First-principles data

We ran WC on cubic La₄Si₃ in I4̄3d (remark: doubtful: the average over energy may be far from the value at the Fermi level itself, and can even change the other way) and found that its density of states N(E) averaged over approximately E_F ± 0.4 eV is 0.659 states/eV per atom.
When a neutral Ru-on-P antisite defect (next to 8 Ru and 1 Ti) in orthorhombic TiRu₃P₂ in Pmc2₁ (24-atom host supercell) is calculated with DFT (PBEsol), the density of states N(E) averaged over approximately E_F ± 0.4 eV is 0.567 states/eV per atom.
When Au3Ag5In4 in P3m1 is calculated with r2SCAN+D3(BJ)-ATM, the density of states N(E) averaged over approximately E_F ± 0.4 eV is 0.286 states/eV per atom.
When a Cr-on-Fe substitution in cubic Cu₃FeSe₄ in P4̄3m (substitution level 1/4) is calculated with DFT (r2SCAN), the density of states N(E) averaged over approximately E_F ± 0.4 eV is 0.461 states/eV per atom, the spin polarisation of the electronic states near the Fermi level is 62.91 %, the total magnetic moment per cell is 10.03 Bohr magnetons and the maximum atom-resolved spin moment is 3.161 Bohr magnetons.
We ran DFT (r2SCAN) on a Cu-on-Pt substitution in cubic PtAg₃ in Pm3̄m (substitution level 1/8) and found that its density of states N(E) averaged over approximately E_F ± 0.4 eV is 0.260 states/eV per atom.
We ran SG4 on a Zn-on-Au substitution in tetragonal Ba₂Au in I4₁/amd (substitution level 1/8) and found that its density of states N(E) averaged over approximately E_F ± 0.4 eV is 0.963 states/eV per atom.
We ran hybrid DFT (HSE06) on monoclinic Sc₂BiTe in C2/m and found that its density of states N(E) averaged over approximately E_F ± 0.4 eV is 0.465 states/eV per atom.
When a neutral He interstitial in Ta13Mo3 in Amm2 (32-atom cell) is calculated with r2SCAN+SOC, the density of states N(E) averaged over approximately E_F ± 0.4 eV is 0.993 states/eV per atom.
We ran optB88-vdW on a Fe-on-Pt substitution in tetragonal MgPt₂In in P4/mmm (substitution level 1/16) and found that its density of states N(E) averaged over approximately E_F ± 0.4 eV is 0.362 states/eV per atom, its spin polarisation of the electronic states near the Fermi level is -10.34 %, its total magnetic moment per cell is 1.842 Bohr magnetons and its maximum atom-resolved spin moment is 2.247 Bohr magnetons.
When hexagonal BaTiBi₃ in P6₃/mmc is calculated with BLYP, the density of states N(E) averaged over approximately E_F ± 0.4 eV is 0.644 states/eV per atom.
We ran N12 on a neutral Ru-on-Rh antisite defect in tetragonal RuRhPt₆ in P4/mmm (32-atom host supercell) and found that its density of states N(E) averaged over approximately E_F ± 0.4 eV is 1.542 states/eV per atom.
When TaRhNiCu in I-4m2 is calculated with WC, the density of states N(E) averaged over approximately E_F ± 0.4 eV is 0.459 states/eV per atom.
When a Ge-on-Al substitution (site 1 of 5) in tetragonal Ti₃Ru₈Al₅ in I4mm (substitution level 1/10) is calculated with hybrid DFT (HSE06), the density of states N(E) averaged over approximately E_F ± 0.4 eV is 0.443 states/eV per atom.
When tetragonal CaLaY₂Ru in P4/mmm is calculated with HISS, the density of states N(E) averaged over approximately E_F ± 0.4 eV is 0.774 states/eV per atom.
When an Ir-on-Co substitution in monoclinic RuCo₂CuAl₄ in C2/m (substitution level 1/8) is calculated with hybrid DFT (HSE06), the density of states N(E) averaged over approximately E_F ± 0.4 eV is 0.193 states/eV per atom.
We ran DFT (r2SCAN) on a neutral Hf-on-Zr antisite defect in monoclinic HfZrTiN₃ in P2/m (24-atom host supercell) and found that its density of states N(E) averaged over approximately E_F ± 0.4 eV is 0.341 states/eV per atom.
When a neutral H interstitial in Zr2TiC3 in I4/mmm (30-atom cell) is calculated with DFT (LDA), the density of states N(E) averaged over approximately E_F ± 0.4 eV is 0.184 states/eV per atom.
We ran DFT (r2SCAN) on a neutral Ni-on-Ag antisite defect in tetragonal NiAgIn₄ in P4/mmm (24-atom host supercell) and found that its density of states N(E) averaged over approximately E_F ± 0.4 eV is 0.411 states/eV per atom.
We ran GFN1-xTB (tight binding) on W2TiMoS8 in P3m1 and found that its density of states N(E) averaged over approximately E_F ± 0.4 eV is 0.259 states/eV per atom.
When the neutral Mo vacancy (site 3 of 3) in rhombohedral TiMo₇ in R3̄m (32-atom host supercell) is calculated with WC, the density of states N(E) averaged over approximately E_F ± 0.4 eV is 0.697 states/eV per atom.
We ran HISS on V substituting for Hf in HfTiNi2Ge4 in P4mm (1 in 4) and found that its density of states N(E) averaged over approximately E_F ± 0.4 eV is 0.453 states/eV per atom.
We ran DFT (LDA) on a Ni-on-Ir substitution in cubic IrRh₇ in Fm3̄m (substitution level 1/4) and found that its density of states N(E) averaged over approximately E_F ± 0.4 eV is 1.307 states/eV per atom.
We ran optB86b-vdW on orthorhombic TiIrSi in Pnma and found that its density of states N(E) averaged over approximately E_F ± 0.4 eV is 0.652 states/eV per atom.
When a neutral Nb-on-Zr antisite defect (next to 6 N) in rhombohedral Zr₄NbCN₄ in R3̄m (30-atom host supercell) is calculated with TM, the density of states N(E) averaged over approximately E_F ± 0.4 eV is 0.289 states/eV per atom.